Hf2TiC3 (space group P-3m1), (10-10) face, thickness t = 11.1 Å by GGA-PBEsol → computed electronic band gap 0.00 eV
delta-TiCu, neutral vacancy on the Cu sublattice, 32-site supercell by r2SCAN meta-GGA → average outward relaxation of the first-neighbor shell around the defect -0.007 Å, maximum host-atom displacement Δr_max 0.133 Å
TaNb3C4 (space group R-3m), (11-20) face, thickness t = 4.7 Å by GGA-PBEsol → N(E) within ~0.2 eV of EF 0.590 states/eV per atom
KLaMoO4 (space group P4/nmm), Bi-on-Mo substitution, substitution level 1/4 by vdW-DF-C09 → N(E) within ~0.4 eV of EF 0.290 states/eV per atom, degree of spin polarisation around EF 40.05 %, net magnetic moment of the simulation cell (spin only) 3.643 μB, maximum local spin moment 0.814 μB